Calculated properties

1. Hf1 Li1 Sc1 Se4 [Imma, #74]: PBEsol average volume per atom 23.6 Å³/atom
2. Ba1 La1 Te2 [R-3m, #166]: MACE-MPA-0 (machine-learned potential) average volume per atom 38.1 Å³/atom